At the r2SCAN+SOC level, a Zr_Ti center (next to 3 In, 8 Pd and 3 Ti) in InPd₃Ti₂ (P3̄m1) (1 in 12) shows a mean density of states in a window of roughly ±0.4 eV centred on E_F of 0.833 states/eV per atom.
At the HSE06 level, an Al_Sc× center (next to 8 Al) in AgAl₃Sc₄ (Pmmm) (32-atom cell) shows a mean density of states in a window of roughly ±0.4 eV centred on E_F of 0.474 states/eV per atom.